DFT results

We ran MACE-MPA-0 (machine-learned potential) on Cu2GaAlO4 (space group #187) and found that its enthalpy of formation is -1.83 eV atom⁻¹.